DFT results

| Compound | Symmetry | Case | Theory | Seebeck coefficient S at T = 600 K and doping concentration 1e+18 cm⁻³ [μV K⁻¹] | Seebeck coefficient S at T = 600 K and doping concentration 1e+19 cm⁻³ [μV K⁻¹] | Seebeck coefficient S at T = 600 K and doping concentration 1e+20 cm⁻³ [μV K⁻¹] | Seebeck coefficient S at T = 600 K and doping concentration 1e+21 cm⁻³ [μV K⁻¹] |
|---|---|---|---|---|---|---|---|
| TiGe2O6 | C2/c | holes | HSE06 with spin–orbit coupling | 783 | 584 | 386 | 192 |
| YScF6 | Fm-3m | holes | HSE06 with spin–orbit coupling | 872 | 674 | 476 | 276 |